Simulation summary

Task: estimate the DFT-r2SCAN result for Fe2RuGe [Pmmm].
Answer: unscreened Drude plasma frequency ħω_p 3.95 eV, smallest principal Drude plasma energy ħω_p 1.22 eV, lowest plasmon excitation energy 20.23 eV, total solar absorptance of an opaque surface 40 %, luminous transmittance of a 10 nm thick film 18 % and spectral width of the indefinite-permittivity range 0.13 eV

Q: What does r2SCAN+rVV10 give for CaSnSb [P4/nmm, #129]?
A: The unscreened Drude plasma frequency ħω_p is 4.06 eV, the smallest principal Drude plasma energy ħω_p is 2.27 eV, the lowest plasmon excitation energy is 13.39 eV, the total solar absorptance of an opaque surface is 53 %, the luminous transmittance of a 10 nm thick film is 36 % and the spectral width of the indefinite-permittivity range is 0.18 eV.

Q: What does DFT-r2SCAN give for CuAgAuZn3 [P2_1/m, #11]?
A: The unscreened Drude plasma frequency ħω_p is 8.25 eV, the smallest principal Drude plasma energy ħω_p is 7.87 eV, the lowest plasmon excitation energy is 9.73 eV, the quasi-static Q_LSPR (−ε1/ε2) at 633 nm is 1.6, the total solar absorptance of an opaque surface is 18 % and the luminous transmittance of a 10 nm thick film is 28 %.

Task: estimate the DFT-r2SCAN result for La3Pd4Sn4 [Immm, #71].
Answer: unscreened Drude plasma frequency ħω_p 2.89 eV, smallest principal Drude plasma energy ħω_p 2.60 eV, lowest plasmon excitation energy 12.49 eV, quasi-static Q_LSPR (−ε1/ε2) at 633 nm 0.01, total solar absorptance of an opaque surface 45 % and luminous transmittance of a 10 nm thick film 26 %

Q: What does DFT-r2SCAN give for ZrCu2Zn10 [Fmmm, #69]?
A: The unscreened Drude plasma frequency ħω_p is 5.16 eV, the smallest principal Drude plasma energy ħω_p is 4.55 eV, the lowest plasmon excitation energy is 13.10 eV, the quasi-static Q_LSPR (−ε1/ε2) at 633 nm is 0.20, the total solar absorptance of an opaque surface is 36 % and the luminous transmittance of a 10 nm thick film is 25 %.

Task: estimate the DFT-r2SCAN result for Rh6Be5As [Cmmm, #65].
Answer: unscreened Drude plasma frequency ħω_p 6.44 eV, smallest principal Drude plasma energy ħω_p 6.18 eV, lowest plasmon excitation energy 22.90 eV, total solar absorptance of an opaque surface 41 %, luminous transmittance of a 10 nm thick film 30 % and spectral width of the indefinite-permittivity range 0.00 eV

Task: estimate the DFT-r2SCAN result for Y2Nb2Ge2C [I4/mmm, #139].
Answer: unscreened Drude plasma frequency ħω_p 3.13 eV, smallest principal Drude plasma energy ħω_p 3.03 eV, lowest plasmon excitation energy 16.99 eV, total solar absorptance of an opaque surface 49 %, luminous transmittance of a 10 nm thick film 30 % and spectral width of the indefinite-permittivity range 0.00 eV

Task: estimate the DFT-r2SCAN result for Mg2Pd4AuSb [R-3m, #166].
Answer: unscreened Drude plasma frequency ħω_p 5.40 eV, smallest principal Drude plasma energy ħω_p 4.46 eV, lowest plasmon excitation energy 13.45 eV, quasi-static Q_LSPR (−ε1/ε2) at 633 nm 0.51, total solar absorptance of an opaque surface 36 % and luminous transmittance of a 10 nm thick film 42 %

Task: estimate the DFT-r2SCAN result for Sc2CoPt [P4/mmm].
Answer: unscreened Drude plasma frequency ħω_p 5.24 eV, smallest principal Drude plasma energy ħω_p 4.71 eV, lowest plasmon excitation energy 13.41 eV, total solar absorptance of an opaque surface 47 %, luminous transmittance of a 10 nm thick film 32 % and spectral width of the indefinite-permittivity range 0.00 eV

Q: What does DFT-r2SCAN give for BaSr2In9 [R-3m, #166]?
A: The unscreened Drude plasma frequency ħω_p is 4.48 eV, the lowest plasmon excitation energy is 10.75 eV, the quasi-static Q_LSPR (−ε1/ε2) at 633 nm is 0.80, the total solar absorptance of an opaque surface is 26 %, the luminous transmittance of a 10 nm thick film is 22 % and the spectral width of the indefinite-permittivity range is 0.00 eV.

When Ni2Si (Pnma) is measured, the plasma energy is 2.4 eV (optical).
Q: What does DFT-r2SCAN give for Ni2Si [Pnma, #62]?
A: The unscreened Drude plasma frequency ħω_p is 4.42 eV, the smallest principal Drude plasma energy ħω_p is 4.24 eV, the lowest plasmon excitation energy is 21.58 eV, the quasi-static Q_LSPR (−ε1/ε2) at 633 nm is 0.06, the total solar absorptance of an opaque surface is 44 % and the luminous transmittance of a 10 nm thick film is 28 %.

Task: estimate the DFT-r2SCAN result for Cr2Ni5Ru [Immm, #71].
Answer: unscreened Drude plasma frequency ħω_p 4.22 eV, smallest principal Drude plasma energy ħω_p 4.13 eV, quasi-static Q_LSPR (−ε1/ε2) at 633 nm 0.22, total solar absorptance of an opaque surface 32 %, luminous transmittance of a 10 nm thick film 14 % and spectral width of the indefinite-permittivity range 0.00 eV

Q: What does DFT-r2SCAN give for ScNbFe4 [F-43m]?
A: The unscreened Drude plasma frequency ħω_p is 3.74 eV, the lowest plasmon excitation energy is 9.47 eV, the quasi-static Q_LSPR (−ε1/ε2) at 633 nm is 0.05, the total solar absorptance of an opaque surface is 40 %, the luminous transmittance of a 10 nm thick film is 17 % and the mean interband ε″ (800–2500 nm) is 35.

Q: What does DFT-r2SCAN give for YAuSi [P6_3/mmc, #194]?
A: The unscreened Drude plasma frequency ħω_p is 3.64 eV, the smallest principal Drude plasma energy ħω_p is 3.30 eV, the lowest plasmon excitation energy is 14.35 eV, the quasi-static Q_LSPR (−ε1/ε2) at 633 nm is 0.46, the total solar absorptance of an opaque surface is 48 % and the luminous transmittance of a 10 nm thick film is 41 %.

Task: estimate the DFT-r2SCAN result for RhGaGe2 [Cmcm, #63].
Answer: unscreened Drude plasma frequency ħω_p 3.62 eV, smallest principal Drude plasma energy ħω_p 2.47 eV, lowest plasmon excitation energy 17.92 eV, total solar absorptance of an opaque surface 44 %, luminous transmittance of a 10 nm thick film 15 % and spectral width of the indefinite-permittivity range 0.01 eV

Task: estimate the DFT-r2SCAN result for AgAuGa [P-6m2, #187].
Answer: unscreened Drude plasma frequency ħω_p 7.27 eV, smallest principal Drude plasma energy ħω_p 6.35 eV, lowest plasmon excitation energy 12.28 eV, quasi-static Q_LSPR (−ε1/ε2) at 633 nm 0.89, total solar absorptance of an opaque surface 24 % and luminous transmittance of a 10 nm thick film 21 %

Q: What does DFT-r2SCAN give for MgZr2Rh [P4mm, #99]?
A: The unscreened Drude plasma frequency ħω_p is 3.56 eV, the smallest principal Drude plasma energy ħω_p is 3.30 eV, the lowest plasmon excitation energy is 13.85 eV, the quasi-static Q_LSPR (−ε1/ε2) at 633 nm is 0.12, the total solar absorptance of an opaque surface is 40 % and the luminous transmittance of a 10 nm thick film is 21 %.

Q: What does DFT-r2SCAN give for Cu4Au3Zn2 [P-1, #2]?
A: The unscreened Drude plasma frequency ħω_p is 8.10 eV, the smallest principal Drude plasma energy ħω_p is 7.56 eV, the quasi-static Q_LSPR (−ε1/ε2) at 633 nm is 3.0, the total solar absorptance of an opaque surface is 19 %, the luminous transmittance of a 10 nm thick film is 48 % and the spectral width of the indefinite-permittivity range is 0.00 eV.

Q: What does DFT-r2SCAN give for Zn2GaSiAs4 [I-42m, #121]?
A: The unscreened Drude plasma frequency ħω_p is 3.30 eV, the smallest principal Drude plasma energy ħω_p is 2.77 eV, the lowest plasmon excitation energy is 16.34 eV, the total solar absorptance of an opaque surface is 66 %, the luminous transmittance of a 10 nm thick film is 73 % and the spectral width of the indefinite-permittivity range is 0.00 eV.

Q: What does DFT-r2SCAN give for SrAgZnSn2 [I-4m2, #119]?
A: The unscreened Drude plasma frequency ħω_p is 4.50 eV, the smallest principal Drude plasma energy ħω_p is 3.83 eV, the lowest plasmon excitation energy is 12.09 eV, the total solar absorptance of an opaque surface is 47 %, the luminous transmittance of a 10 nm thick film is 24 % and the spectral width of the indefinite-permittivity range is 0.00 eV.

Task: estimate the DFT-r2SCAN result for BaPdAl4 [Cmcm].
Answer: unscreened Drude plasma frequency ħω_p 4.39 eV, smallest principal Drude plasma energy ħω_p 3.04 eV, lowest plasmon excitation energy 12.35 eV, quasi-static Q_LSPR (−ε1/ε2) at 633 nm 0.35, total solar absorptance of an opaque surface 33 % and luminous transmittance of a 10 nm thick film 21 %

Q: What does DFT-r2SCAN give for AgCuSe2 [C2/m, #12]?
A: The unscreened Drude plasma frequency ħω_p is 2.85 eV, the smallest principal Drude plasma energy ħω_p is 1.48 eV, the lowest plasmon excitation energy is 3.21 eV, the interband threshold energy Eib is 0.62 eV, the transparency bandwidth above the plasmon resonance is 0.00 eV and the quasi-static Q_LSPR (−ε1/ε2) at 633 nm is 0.48.

Task: estimate the DFT-r2SCAN result for SrPd5P2 [Immm, #71].
Answer: unscreened Drude plasma frequency ħω_p 3.47 eV, smallest principal Drude plasma energy ħω_p 2.88 eV, total solar absorptance of an opaque surface 46 %, luminous transmittance of a 10 nm thick film 34 % and mean interband ε″ (800–2500 nm) 27

Task: estimate the DFT-r2SCAN result for Mg2Pt4Cu2B [I4/mmm, #139].
Answer: unscreened Drude plasma frequency ħω_p 5.12 eV, smallest principal Drude plasma energy ħω_p 4.91 eV, lowest plasmon excitation energy 15.56 eV, total solar absorptance of an opaque surface 39 %, luminous transmittance of a 10 nm thick film 24 % and spectral width of the indefinite-permittivity range 0.00 eV